r2SCAN+rVV10 predicts that monoclinic MoWS2Te2 (Pm, #6) (remark: doubtful: it includes the strain energy of another functional's geometry) has a ΔH_f of -0.54 eV atom⁻¹.
PET-OMat-S (machine-learned potential) predicts that B1 ErS (remark: not the ground state) has a ΔH_f of -1.96 eV atom⁻¹.
GGA-PBE gives Sc2VIr5B2 (P4/mbm) a ΔH_f of -0.77 eV atom⁻¹.
PET-OMat-S (machine-learned potential) predicts that trigonal Al6SbAs5 (P3m1, #156) has a ΔH_f of -0.40 eV atom⁻¹.
r2SCAN meta-GGA gives tetragonal In3Sc2YN6 (I4mm, #107) a ΔH_f of -0.98 eV atom⁻¹.
DFT-LDA gives triclinic WHfGeSiO8 (P-1, #2) a ΔH_f of -2.77 eV atom⁻¹.
PW91 predicts that cubic PbGe (F-43m, #216) has a ΔH_f of 0.25 eV atom⁻¹.
GGA-PBEsol gives chalcopyrite GaCuS2 a ΔH_f of -0.62 eV atom⁻¹.
RPBE gives PtNiSi (Pm) a ΔH_f of -0.58 eV atom⁻¹.
PBE+U predicts that orthorhombic HfMnInF7 (Cmcm, #63) has a ΔH_f of -3.39 eV atom⁻¹.
SevenNet-l3i5 (machine-learned potential) gives SrPbZr2O6 (I-42m) a ΔH_f of -2.83 eV atom⁻¹.
r2SCAN meta-GGA predicts that trigonal ordered Cd0.5Zn0.5Te (P3m1, #156) (remark: doubtful: it includes the strain energy of another functional's geometry) has a ΔH_f of -0.54 eV atom⁻¹.
r2SCAN meta-GGA predicts that tetragonal TiPbN2 (P4/nmm, #129) has a ΔH_f of -0.78 eV atom⁻¹.
GGA-PBE gives hexagonal ReMoS4 (P-6m2, #187) (remark: doubtful: it includes the strain energy of another functional's geometry) a ΔH_f of -0.55 eV atom⁻¹.
PET-MAD-S 1.6 (machine-learned potential) predicts that Ga6AlP7 (R3m) has a ΔH_f of -0.55 eV atom⁻¹.
DFT-LDA gives tetragonal H4ScNF4 (I4/mcm, #140) a ΔH_f of -2.38 eV atom⁻¹. In the lab, H4ScNF4 (phase not stated) shows a formation enthalpy of -2163 kJ/mol (298 K).